{"compound": "Gadox (Gd2O2S)", "system": "(10-11) facet, 5.9-Å-thick slab", "method": "PBEsol+SOC", "surface energy per unit area [J/m^2]": 1.62}
{"compound": "Re2SSe2Te", "space_group": "#2", "method": "LAK", "effective mass of electrons [m0]": 1.40}
{"compound": "InAlAsSb", "space_group": "Pmn21", "system": "(110) surface, 3.7 Å film", "method": "HSE06", "surface energy per unit area [J/m^2]": 0.42}
{"compound": "AgMg5Ba6(100)", "space_group": "#65", "system": "9.0-Å-thick slab", "method": "HSE06", "DOS within ~0.2 eV of EF [states/eV per atom]": 0.955}
{"compound": "Al7Co3MoTa", "space_group": "#1", "system": "point defect Si_{Al} (next to 10 Al, 1 Mo and 1 Ta), 1 out of 21", "method": "MS-PBEl", "remark": "doubtful: it includes the strain energy of another functional's geometry", "ΔE_sub [eV]": 0.18}
{"compound": "Zn4CdS4Se(100)", "space_group": "#119", "system": "5.8-Å-thick slab", "method": "HSE06", "calculated band gap [eV]": 2.93}
{"compound": "MoV2Ti(110)", "space_group": "#216", "system": "8.6-Å-thick slab", "method": "HSEsol+SOC", "work function [eV]": 4.78}
{"compound": "Sn3GeSi6", "space_group": "#8", "system": "point defect Bi_{Si} (site 3 of 6), 1 out of 18", "method": "LDA", "remark": "doubtful: it includes the strain energy of another functional's geometry", "ΔE_sub [eV]": 0.57}
{"compound": "ZnMg3O4(100)", "space_group": "#129", "system": "4.5-Å-thick slab", "method": "HSE06", "electron affinity (EA) [eV]": 3.10}
{"compound": "MnScCsBr6(11-20)", "space_group": "#149", "system": "13.6-Å-thick slab", "method": "r2SCAN", "ionisation energy [eV]": 6.51}
{"compound": "Ni5Cu2", "space_group": "#12", "method": "PBEsol", "ΔEf [eV per atom]": 0.03}
{"compound": "AlAuNiZr", "space_group": "#187", "system": "point defect Pd_{Ni}, 1 out of 8", "method": "r2SCAN", "lattice parameter along the a axis [Å]": 4.270, "c [Å]": 8.409, "⟨dNN⟩ (dopant site, 11-fold coordination) [Å]": 2.785, "relative change in volume per atom [%]": 1.002}
{"compound": "VNb2TaN4", "space_group": "#156", "system": "neutral point defect Vac_{Nb} (site 2 of 2), 32-site supercell", "method": "SOGGA", "DOS within ~0.4 eV of EF [states/eV per atom]": 0.272}
{"compound": "CsAuClF2", "space_group": "C2/m", "method": "PBEsol", "average volume per atom [Å3/atom]": 27.1}
{"compound": "Bi4SeS", "space_group": "#164", "method": "optB88-vdW", "DOS within ~0.4 eV of EF [states/eV per atom]": 0.497}
{"compound": "InSbSe", "space_group": "#6", "method": "HSE06+D3", "lattice parameter along the a axis [Å]": 6.846, "lattice parameter b [Å]": 4.067, "c [Å]": 7.692, "density [g/cm3]": 5.136, "mean nearest-neighbor separation [Å]": 2.697, "lattice angle β of the conventional cell [°]": 107.7}
{"compound": "TeS", "space_group": "P1", "system": "N substituting for S (site 3 of 3), 1 in 12", "method": "PBEsol", "remark": "doubtful", "total magnetization of the cell [Bohr magnetons]": 0.205, "maximum local spin moment [Bohr magnetons]": 0.034}
{"compound": "HgCdTe2(001)", "space_group": "#62", "system": "18.0-Å-thick slab", "method": "r2SCAN", "ionisation energy [eV]": 5.10}
{"compound": "Ni3Fe4(11-20)", "space_group": "#160", "system": "4.9-Å-thick slab", "method": "EAM (force field)", "surface energy per unit area [J/m^2]": 1.82}
{"compound": "AlOCl", "system": "neutral point defect V_{Cl} in a sheet, 24-site supercell", "method": "HSE06", "remark": "doubtful", "ionisation energy [eV]": 6.40}
{"compound": "VRh3", "space_group": "Pm-3m", "system": "Fe substituting for V, 25% Fe", "method": "LDA+SOC", "DOS within ~0.4 eV of EF [states/eV per atom]": 0.877, "total magnetization of the cell [Bohr magnetons]": 3.574, "maximum local spin moment [Bohr magnetons]": 2.888, "largest magnitude of the atomic orbital moment μL [Bohr magnetons]": 0.062}
{"compound": "ZrHf3O8", "space_group": "#6", "system": "neutral point defect V_{Zr}, 48-site supercell", "method": "r2SCAN+D3(BJ)", "calculated width of the largest electronic gap close to EF [eV]": 2.784, "calculated E_LUMO − E_HOMO [eV]": 0.000}
{"compound": "TiF", "system": "two-dimensional structure", "method": "r2SCAN", "DOS within ~0.4 eV of EF [states/eV per atom]": 0.408}
{"compound": "Au5AgPd3Mn2", "space_group": "#8", "method": "PET-OMat-S (machine-learned potential)", "transverse sound velocity vt of the polycrystalline aggregate [km s⁻¹]": 1.700, "θD from elastic constants [K]": 223.6}